Computed values

ScZrInB3 in P-3m1 by r2SCAN => E_f -0.7 eV per atom
tetragonal SrHfO₃ by r2SCAN => E_f -3.6 eV per atom; vs measured: SrHfO3 (monoclinic): formation enthalpy -1827 kJ/mol